DFT results

At the transition-state theory on optB88-vdW//r2SCAN+rVV10 level, the reaction C3H9OSi* + H* → C3H10OSi at a full inhibitor layer of chlorotrimethylsilane (bound by SiMe3Cl + H* → SiC3H9* + HCl; 2.5 per nm²) on amorphous HfO$_2$ film surface with an areal OH density of 6.7/nm² (in-plane cell area 1.19 nm²) (remark: r2SCAN+rVV10 missed its lab check on layers' densities and losses; one patch of a glass that a learned potential made) shows an Arrhenius activation energy in the forward direction at 250 °C of 0.65 eV, a log10 of the forward reaction rate constant in s⁻¹, T = 250 °C of 6.1, an Arrhenius activation energy of the gaseous product's desorption step, 250 °C of 1.44 eV and a 250 °C desorption rate constant of the gaseous product, as log10(k/s⁻¹) of 4.5. According to transition-state theory on r2SCAN+rVV10, the reaction C5HF6O2* + H* → Hhfac at a full inhibitor layer of hexafluoroacetylacetone (enol) (bound by Hhfac + OH* → C5HO2F6* + H2O; 2.7 per nm²) on amorphous Al$_2$O$_3$ film surface with an areal OH density of 7.2/nm² (in-plane cell area 1.11 nm²) (remark: this method missed its lab check on layers' densities and losses; one patch of a glass that a learned potential made; the slab has a lower form) has an Arrhenius activation energy in the forward direction at 250 °C of 1.10 eV, a logarithmic forward prefactor log10(ν$_f$/s⁻¹) at 250 °C of 13.4, a log10 of the forward reaction rate constant in s⁻¹, T = 250 °C of 2.8, a log10 of the backward rate constant (s⁻¹) at 250 °C of 12.6, an Arrhenius activation energy of the gaseous product's desorption step, 250 °C of 0.85 eV and a log10(ν$_{des}$ / s⁻¹) of the gaseous product at 250 °C of 18.1. At the transition-state theory on optB88-vdW//r2SCAN+rVV10 level, the reaction C6H13* → C6H12 + H* at a full inhibitor layer of hexanethiol (bound by HexSH → C6H13* + S* + ½ H2; 2.6 per nm²) on clean molybdenum (110) surface (in-plane cell area 1.54 nm²) (remark: r2SCAN+rVV10 missed its lab check on layers' densities and losses) shows an Arrhenius activation energy in the forward direction at 250 °C of 0.24 eV, a log10 of the forward reaction rate constant in s⁻¹, T = 250 °C of 11.1, a log10 of the backward rate constant (s⁻¹) at 250 °C of 10.6, an Arrhenius activation energy of the gaseous product's desorption step, 250 °C of 1.18 eV and a 250 °C desorption rate constant of the gaseous product, as log10(k/s⁻¹) of 7.3.